First-principles data

Sn at the Ti position (Sn_Ti) in hexagonal TiB2 (site fraction 1/8) was studied in PET-OMat-S (machine-learned potential), where its energy of substitution equals 7.31 eV.